{"compound": "cubic cobalt disilicide (CoSi2)", "space_group": "Fm-3m, No. 225", "system": "CaF2-type, under uniaxial tensile stress along [211]", "method": "r²SCAN", "E_strain at tensile strain ε = 1% [meV/atom]": 0.8, "E_strain at tensile strain ε = 2.5% [meV/atom]": 4.9, "E_strain at tensile strain ε = 5% [meV/atom]": 19.1, "E_strain at tensile strain ε = 7.5% [meV/atom]": 40.6}
{"compound": "the reaction SiH3Cl* → SiH2Cl* + H* on Si-terminated PtSi(011) (axes b < a < c) precovered with 15.8 Si per nm²", "system": "1.58 nm² cell", "method": "rev-vdW-DF2", "remark": "this method missed its lab check on clean surfaces' barriers; the search may have missed a lower arrangement of the layer", "energy barrier for the surface reaction from the adsorbed initial state [eV]": 0.58, "E_a,app (from the gas-phase reactant) [eV]": 0.20}